Calculated properties

* Ba2Au4Sn3Sb (barium gold tin antimonide) in C222, No. 21, point defect Ca_Ba, substitution level 1/6: r2SCAN density of states within about 0.4 eV of the Fermi energy 0.406 states/eV per atom
* Ru-Co-Ni-Al compound Ru2CoNi2Al5 in P4mm, No. 99, point defect V_Ni^{0} (14-fold site), simulation box of 40 atoms: OFR2 density of states within about 0.4 eV of the Fermi energy 0.454 states/eV per atom
* V3CrSnTe8 in R3m, neutral Te vacancy (next to 1 Cr, 1 Sn and 2 V), 26-atom cell: r2SCAN+rVV10 density of states within about 0.4 eV of the Fermi energy 0.318 states/eV per atom, spin polarisation of the electronic states near the Fermi level 76.04 %, total spin magnetic moment of the cell 17.9 μB, maximum site-projected spin moment 3.455 μB
* U2PtC2 in I4/mmm: HSE06 density of states within about 0.4 eV of the Fermi energy 0.486 states/eV per atom, spin polarisation of the electronic states near the Fermi level 49.54 %, maximum site-projected spin moment 1.386 μB
* L12 Pt3Sn in Pm-3m, Sb substituting for Sn, 1 in 8: optB86b-vdW density of states within about 0.4 eV of the Fermi energy 0.351 states/eV per atom
* Zn-Ga compound Zn3Ga5 in R-3m, No. 166: BEEF-vdW (remark: doubtful) density of states within about 0.4 eV of the Fermi energy 0.381 states/eV per atom
* ZrNbTe4 (zirconium niobium telluride) in P-3m1, No. 164, point defect H_i^{0}, simulation box of 24 atoms: rVV10 density of states within about 0.4 eV of the Fermi energy 0.487 states/eV per atom
* In4Al2N5As in Cm, No. 8, point defect V_N^{0} (next to 4 In), simulation box of 36 atoms: r2SCAN+rVV10 density of states within about 0.4 eV of the Fermi energy 0.149 states/eV per atom
* Mg-La-Au-In compound Mg3La3AuIn2 in P31m, No. 157, point defect Al_In, substitution level 1/12: HSE06 density of states within about 0.4 eV of the Fermi energy 0.689 states/eV per atom
* TaWS3Se in Pm, neutral H interstitial, 24-atom cell: HISS density of states within about 0.4 eV of the Fermi energy 0.231 states/eV per atom
* Heusler TiCo2Al in Fm-3m, Pt substituting for Co, 1 in 16: PBEsol density of states within about 0.4 eV of the Fermi energy 0.567 states/eV per atom, spin polarisation of the electronic states near the Fermi level 36.22 %, total spin magnetic moment of the cell 8.794 μB, maximum site-projected spin moment 0.750 μB
* Y2CdGe2 (yttrium cadmium germanide) in P4/mbm, No. 127, point defect Ga_Cd, substitution level 1/6: r2SCAN density of states within about 0.4 eV of the Fermi energy 0.272 states/eV per atom